r2SCAN+U predicts that KBaVF6 (P3m1) has a ΘCW of -0.98 K.
r2SCAN meta-GGA predicts that CsNa₂O₄Tc (I-42m, no. 121) has a ΘCW of -15 K.
r2SCAN meta-GGA predicts that BeLa₃S₇Ti (P6₃, no. 173) has a ΘCW of -127 K.
r2SCAN+U+rVV10 predicts that Na3MnIn3Br8 (R-3m) has a ΘCW of -2.8 K.
r2SCAN+U predicts that chromium jarosite (Cr₃H₆KO₁₄S₂) has a ΘCW of -19 K. As measured, Cr3H6KO14S2 (R-3m) has a Curie-Weiss temperature of -54 K (jarosite).
r2SCAN+rVV10 predicts that Cs₂GdS₄Y (P-3m1, no. 164) has a ΘCW of -12 K.
r2SCAN meta-GGA predicts that Sn₃V₁₂W (Pmmm, no. 47) (remark: With all its spins parallel, the crystal lies 9.0 meV per spin above this order in r2SCAN, which is far less than in the model. So its spins don't follow the model, and none of these values can be relied on) has a ΘCW of -306 K.
r2SCAN meta-GGA predicts that GaAl2CrS6 (C2/c) has a ΘCW of 30 K.